Computed values

## rhombohedral Ti₂N₂ClBr in R3m, 2D sheet, 3-layer stack
rSCAN results
remark: doubtful
ionisation energy: 5.4 eV

## FeCoB in Fmmm, (110) surface, 7.1 Å film
DFT (PBEsol) results
⟨dNN⟩: 2.022 Å
slab thickness between the outermost nuclei: 6.347 Å
separation of the closest pair of atoms: 1.930 Å

## W2S3Se in P-3m1, Br substituting for Se, 1 in 6
r²SCAN+rVV10 results
computed widest band gap in the vicinity of the Fermi level: 0.336 eV
computed occupied-unoccupied gap: 0.000 eV

## CdMg₃Sn₄O₈, 2D sheet
DFT (PBEsol) results
⟨dNN⟩: 2.050 Å
thickness d from the bottommost to the topmost atom: 1.857 Å
lattice parameter a: 7.878 Å
average distance from Cd to its 4 nearest neighbors: 2.162 Å
average distance from Mg to its 4 nearest neighbors: 1.983 Å

## trigonal NbTaHfC₃ in P3m1
MACE-MPA-0 (machine-learned potential) results
E_f: -0.8 eV per atom

## monoclinic Al₃GaInB₃N₈ in Pm
DFT (PBEsol) results
mean electronic dielectric constant ε∞: 5.546
long-wavelength refractive index n∞ averaged over polarisation directions: 2.355

## α-Ga2O3 in R-3c, (0001) surface, 6.7 Å film
DFT (PBEsol) results
ionisation energy: 7.2 eV

## hexagonal MoWS₂Se₂ in P6̄m2, Nb substitutional on Mo (Nb_Mo), substituted fraction x = 1/4
optB88-vdW results
substitutional energy: -0.9 eV

## monoclinic Pd₂Co₂Fe in C2/m, (100) surface plane, thickness t = 10.9 Å
DFT-LDA results
net spin moment: 1.4 μ_B/atom

## orthorhombic SnTiS₄ in Imma, (110) surface plane, thickness t = 10.2 Å
HSE06 hybrid DFT results
computed lowest direct bandgap: 1.660 eV

## HgZnSeTe in R3m, (11-20) surface, 8.8 Å film
PBE+D3(BJ) results
computed lowest direct bandgap: 1.046 eV

## tetragonal CuYAs₂ in P4/nmm
SevenNet-0 (machine-learned potential) results
E_f: -0.8 eV per atom